DFT results

According to transition-state theory on optB88-vdW//r2SCAN+rVV10 (no better than guessing on published processes), the initial uptake of tricarbonyl(trimethylenemethane)ruthenium with no inhibitor on clean (0001) face of ruthenium versus the (0001) face of β-Si3N4 carrying 6.0 OH and 6.0 NH groups per square nanometer (precursor pressure of 10 Pa) (remark: r2SCAN+rVV10 missed its lab check on sticking probabilities; first steps on ideal surfaces, not a film's selectivity; the slab has a lower form; this approach missed its lab check on selectivity; uptake on Ru(0001) may be too high; uptake on hydroxylated Si3N4 may be too low) has a base-10 logarithm of the Ru(0001)-to-hydroxylated-Si3N4 uptake rate ratio at 150 °C of 12.8.